Simulation summary

Crystal & Space group & Case & Theory & Remark & Result \\
\hline
Sn$_{3}$Pb$_{3}$Se$_{5}$Te & P3m1, #156 & - & r2SCAN meta-GGA & - & V/N 29 Å^3/atom \\
BaInVF6 & P3m1 & spins up-up-down & HSE06 hybrid DFT & - & highest spin moment of any atom 1.858 Bohr magnetons; energy with respect to the calculation started from parallel spins -0.006 meV per V atom \\
Y$_{2}$P & P4/nmm, #129 & - & HSE06 hybrid DFT & without LO-TO splitting & highest phonon wavenumber at q = 0 (without LO–TO splitting) 263 1/cm \\
PdO$_{2}$F$_{2}$ & P-1, #2 & - & rev-vdW-DF2 & - & V/N 13 Å^3/atom \\
Cs$_{2}$PdHgBr$_{6}$ & I4/mmm, #139 & - & PET-OMat-S (machine-learned potential) & - & V/N 37 Å^3/atom \\
Cr$_{4}$CoRh & F-43m, #216 & - & DFT (PBEsol) & - & mean density of states in a window of roughly ±0.2 eV centred on E$_{F}$ 0.860 states/eV per atom; G$_{Hill}$ 115.0 GPa; Hill-averaged Young's modulus 301.3 GPa; stiffness matrix element C11 398.6 GPa; stiffness matrix element C12 196.5 GPa; stiffness matrix element C44 125.4 GPa \\
V$_{6}$AlGa & P-4m2, #115 & - & PET-OMat-S (machine-learned potential) & - & V/N 14 Å^3/atom \\
Sn$_{5}$SiC$_{4}$ & Cm, #8 & - & DFT (PBEsol) & - & mean density of states in a window of roughly ±0.2 eV centred on E$_{F}$ 0.333 states/eV per atom \\